Calculated properties

SrIn₂(P₂S₆)₂ (P2, No. 3)
functional: r2SCAN+rVV10
formation enthalpy: -0.7 eV atom⁻¹

scandium monotelluride (P6₃/mmc, No. 194)
functional: r2SCAN+rVV10
formation enthalpy: -1.3 eV atom⁻¹

CsSc3O5 (Pnma)
functional: DFT-r2SCAN
formation enthalpy: -3.4 eV atom⁻¹

SrSi4O9 (P-6c2)
functional: DFT-r2SCAN
formation enthalpy: -3.1 eV atom⁻¹

Lu₃NbO₇ (P1, No. 1)
functional: DFT-r2SCAN
formation enthalpy: -3.5 eV atom⁻¹

Y₄CoAu₃Pb₄ (P4̄3m, No. 215)
functional: DFT-r2SCAN
formation enthalpy: -0.7 eV atom⁻¹

Sc₃Hf₂B₄N₃ (P3m1, No. 156)
functional: DFT-r2SCAN
formation enthalpy: -1.6 eV atom⁻¹

ScHf₂N (C222₁, No. 20)
functional: DFT-r2SCAN
formation enthalpy: -1.0 eV atom⁻¹

NaTa₃N₄ (P6₃/mmc, No. 194), spin-paired calculation
functional: DFT-r2SCAN
formation enthalpy: -1.1 eV atom⁻¹

ScHfTaO₆ (Pbcn, No. 60)
functional: DFT-HSE06
formation enthalpy: -3.4 eV atom⁻¹

NaAc₂O₂ (I4/mmm, No. 139)
functional: r2SCAN+rVV10
formation enthalpy: -2.4 eV atom⁻¹

NaHf₂Ta₄Bi₂ (Amm2, No. 38)
functional: DFT-r2SCAN
formation enthalpy: -0.1 eV atom⁻¹